HSE06 gives the point defect Al_Mo in ordered W0.5Mo0.5Te2 [P-6m2] (1 out of 4) a theoretical E_LUMO − E_HOMO of 0.000 eV and a largest atomic spin magnetic moment of 0.295 μB.
PBE predicts that a (001) film of ScN (about 11 Å thick, with Y for the outermost Sc) has an average nearest-neighbor distance of 2.252 Å, a thickness between the outermost atoms of 9.247 Å and a first-neighbor distance from a substitutional site to the film's host atoms of 2.258 Å.
PBE predicts that the neutral point defect Si_Ni in NiCoSi4 [R-3m] (supercell size: 24 atoms) has an average outward breathing displacement of the defect's nearest neighbours of 0.093 Å and a maximum atomic displacement in the host lattice of 0.096 Å.
As measured, Fe2O3 (α, R-3c) has an ordered moment of 4.9 μB (for Fe). PBE+U gives Fe2O3 [R-3c] a largest atomic spin magnetic moment of 4.222 μB.
r2SCAN predicts that TiIrO4 [Cmmm] has a volume per atom of 10.6 Å³ per atom.
PBE gives a (110) slab of NbNO [I4_1md] (d_slab = 5.6 Å) a VBM depth below vacuum of 6.38 eV.
r2SCAN+rVV10 gives ordered W0.5Mo0.5O3 [Pmn2_1] an electron band mass of 0.84 m₀.
PBEsol predicts that the (010) surface of Al2GaP2As [Imm2] (11.7 Å film) has an electron affinity of 4.36 eV.
r2SCAN predicts that the point defect In_Sn in CdSnPBi [R3m] (1 out of 7) has a density of states N(E) averaged over approximately EF ± 0.4 eV of 0.141 states/eV per atom.
SevenNet-0 (machine-learned potential) gives Fe2CoPd [P4/mmm] a modulus of rigidity (Hill average) of 44.46 GPa, a Young's modulus (Voigt–Reuss–Hill average) of 120.7 GPa, an elastic constant C11 of 232.4 GPa, an elastic constant C12 of 88.32 GPa, an elastic constant C13 of 126.6 GPa and an elastic constant C33 of 144.3 GPa.
WC predicts that a (001) film of NbC (about 11 Å thick, with Hf for the outermost Nb) has a density of states N(E) averaged over approximately EF ± 0.2 eV of 0.317 states/eV per atom.
r2SCAN predicts that the (11-20) surface of WTiC2 [R-3m] (9.1 Å film) (remark: doubtful: it includes the strain energy of another functional's geometry) has an E_surf of 3.13 J m-2.
PET-OMat-S (machine-learned potential) gives FeCoPd2 [Pmmm] a min. optical phonon freq. at Γ (imag. as negative) of 92.87 cm-1.
r2SCAN predicts that a neutral O interstitial in HfO2 [Pca21] (24-atom cell, Hf-rich) has an E_form of 7.72 eV.
PBE+D3(BJ) gives HfSSe [Pm] a unit cell dimension a of 6.332 Å, a b-axis length of 3.663 Å, a lattice parameter c of 11.86 Å and a β (conventional cell) of 90.14 degrees.
LDA gives a (11-20) slab of ordered Mg0.5Zn0.5O [R-3m] (d_slab = 4.6 Å) (remark: doubtful: it includes the strain energy of another functional's geometry) an E_surf of 2.46 J m-2.